Computed values

NbNi₅ (F-43m, No. 216), at 4 GPa
functional: r2SCAN
DOS within ~0.2 eV of EF: 0.698 states/eV per atom

Zr4InC2S (P-6m2)
functional: r2SCAN+D3(BJ)-ATM
DOS within ~0.2 eV of EF: 0.219 states/eV per atom

CrNi₂ (Cmcm, No. 63)
functional: PBEsol
DOS within ~0.2 eV of EF: 0.792 states/eV per atom

SrPdNi (Imma, No. 74)
functional: HSE06
DOS within ~0.2 eV of EF: 0.288 states/eV per atom

K₃NaN₄Cl₂ (Cm, No. 8)
functional: r2SCAN
DOS within ~0.2 eV of EF: 0.524 states/eV per atom

Si₂CGe (Pmn2₁, No. 31)
functional: r2SCAN
DOS within ~0.2 eV of EF: 0.158 states/eV per atom

FeCo₂NiN (P4/mmm, No. 123), constrained to the FeCo₂PdN lattice
functional: PBEsol
DOS within ~0.2 eV of EF: 1.021 states/eV per atom
electron spin polarization in an energy window around EF: -66.50 %
largest local spin magnetic moment μ_spin: 2.423 μ_B

NiAs-type SnCu (P6₃/mmc, No. 194)
functional: r2SCAN
DOS within ~0.2 eV of EF: 0.298 states/eV per atom
average vF: 11.73 10⁵ m/s
free-carrier plasma energy averaged over all directions: 8.306 eV
ωp (basal plane): 8.609 eV
Drude plasma frequency for light polarized along c: 7.665 eV
orientation-averaged ρλ product: 9.077 10⁻¹⁶ Ω m²

GdCuMnGe₂ (I-4m2, No. 119), (100) plane strained biaxially by -2.4%
functional: PBEsol
DOS within ~0.2 eV of EF: 0.539 states/eV per atom
electron spin polarization in an energy window around EF: -26.60 %
largest local spin magnetic moment μ_spin: 7.059 μ_B
strain-induced change in total energy: 12.45 meV per atom
average in-plane stress (σxx + σyy)/2 (tensile > 0): -5.131 GPa

MgHf₂Zn (P4mm, No. 99)
functional: vdW-DF2
DOS within ~0.2 eV of EF: 0.836 states/eV per atom
average vF: 3.367 10⁵ m/s

CaLu₃ (P-6m2, No. 187)
functional: r2SCAN
DOS within ~0.2 eV of EF: 1.428 states/eV per atom
average vF: 1.462 10⁵ m/s
free-carrier plasma energy averaged over all directions: 1.756 eV
Drude plasma frequency for light polarized along c: 1.283 eV
orientation-averaged ρλ product: 34.59 10⁻¹⁶ Ω m²
in-plane ρ0 × λ (⊥ c): 30.39 10⁻¹⁶ Ω m²

FeNbF₆ (Fm-3m, No. 225)
functional: PBEsol
DOS within ~0.2 eV of EF: 0.602 states/eV per atom
electron spin polarization in an energy window around EF: -100 %
modulus of rigidity (Hill average): 28.80 GPa
Hill-averaged Young's modulus: 77.72 GPa
c11: 182.9 GPa
c12: 37.36 GPa

Y₂Pt₃Si (R-3m, No. 166), constrained to the Y₂Rh₃Si lattice
functional: PBEsol
DOS within ~0.2 eV of EF: 0.435 states/eV per atom
free-carrier plasma energy averaged over all directions: 4.721 eV
ωp (basal plane): 3.721 eV
Drude plasma frequency for light polarized along c: 6.259 eV
orientation-averaged ρλ product: 13.76 10⁻¹⁶ Ω m²
in-plane ρ0 × λ (⊥ c): 19.64 10⁻¹⁶ Ω m²

NiCu₂ (P-3m1, No. 164), +2.25% strain along [11-20], no Poisson relaxation
functional: OFR2
DOS within ~0.2 eV of EF: 0.605 states/eV per atom
average vF: 4.702 10⁵ m/s
strain-induced change in total energy: 4.948 meV per atom
σ (uniaxial, tension positive): 6.428 GPa

BaRh₃Al₂ (P6/mmm, No. 191)
functional: SOGGA
DOS within ~0.2 eV of EF: 0.412 states/eV per atom

3R-tantalum disulfide, -3% strain along [0001], no Poisson relaxation
functional: r2SCAN+D3(BJ)
DOS within ~0.2 eV of EF: 0.747 states/eV per atom
average vF: 2.719 10⁵ m/s
strain-induced change in total energy: 3.292 meV per atom
σ (uniaxial, tension positive): -1.992 GPa

CaAuZn2Si (I4mm), -3.6% uniaxial strain along [100], other dimensions held
functional: WC
DOS within ~0.2 eV of EF: 0.326 states/eV per atom

Mg₂Sc₂Pt₄B (I4/mmm, No. 139)
functional: HSE06
DOS within ~0.2 eV of EF: 0.337 states/eV per atom

MoNb (Fd-3m)
functional: LAK
remark: doubtful
DOS within ~0.2 eV of EF: 0.752 states/eV per atom
average vF: 6.411 10⁵ m/s

Ti₃Ir₂Pt (P4/mmm, No. 123), (001) plane strained biaxially by -1.2%
functional: HISS+SOC
DOS within ~0.2 eV of EF: 0.503 states/eV per atom
strain-induced change in total energy: 5.957 meV per atom
average in-plane stress (σxx + σyy)/2 (tensile > 0): -5.598 GPa

HfCdGa₂ (P4/mmm, No. 123)
functional: LDA
DOS within ~0.2 eV of EF: 0.311 states/eV per atom
average vF: 7.851 10⁵ m/s

AgCuZn4 (P4/mmm)
functional: HSE06
remark: doubtful: the k-mesh, or the interpolation on it, may be too coarse
DOS within ~0.2 eV of EF: 0.372 states/eV per atom

Mo2GeSi3 (C2)
functional: HSE03+SOC
DOS within ~0.2 eV of EF: 0.139 states/eV per atom

LaCuSb (I4₁md, No. 109), constrained to the LaPtSb lattice
functional: r2SCAN+rVV10+SOC
DOS within ~0.2 eV of EF: 0.619 states/eV per atom

CaAg₅Ga (I-4m2, No. 119)
functional: HSE06
DOS within ~0.2 eV of EF: 0.295 states/eV per atom

VPdNi₂Ge₂ (P4mm, No. 99)
functional: HISS
DOS within ~0.2 eV of EF: 0.425 states/eV per atom

W4Rh (R-3m)
functional: PBEsol
DOS within ~0.2 eV of EF: 1.135 states/eV per atom
modulus of rigidity (Hill average): 109.1 GPa
Hill-averaged Young's modulus: 292.5 GPa
c11: 471.1 GPa
c12: 265.4 GPa
c13: 183.5 GPa

Ga₂Al₂N₃P (P3m1, No. 156)
functional: r2SCAN
DOS within ~0.2 eV of EF: 0.038 states/eV per atom

MgScIrNi (F-43m, No. 216), constrained to the MgScIrRh lattice
functional: PBEsol
DOS within ~0.2 eV of EF: 0.382 states/eV per atom
average vF: 4.191 10⁵ m/s
largest local spin magnetic moment μ_spin: 0.000 μ_B

BaPtGa₂ (R-3m, No. 166)
functional: r2SCAN
DOS within ~0.2 eV of EF: 0.751 states/eV per atom
average vF: 4.644 10⁵ m/s
free-carrier plasma energy averaged over all directions: 4.882 eV
ωp (basal plane): 5.673 eV
Drude plasma frequency for light polarized along c: 2.672 eV
orientation-averaged ρλ product: 12.26 10⁻¹⁶ Ω m²

Si₇C (P-4m2, No. 115), at 5 GPa
functional: PBEsol+D3(BJ)
DOS within ~0.2 eV of EF: 0.058 states/eV per atom

TiVSi (P4/nmm, No. 129), -2% axial strain in the [100] direction
functional: PBEsol
DOS within ~0.2 eV of EF: 0.525 states/eV per atom
strain-induced change in total energy: -0.462 meV per atom
σ (uniaxial, tension positive): 0.642 GPa